Calculated properties

When ordered Sr0.5Ca0.5S (space group R-3m) is calculated with DFT (PBEsol), the bulk modulus K is 57 GPa.
We ran r2SCAN meta-GGA on Sr2La2NaLiS2Se4 (space group Amm2) and found that its average bond length from Li to its 4 closest atoms is 2.519 Å.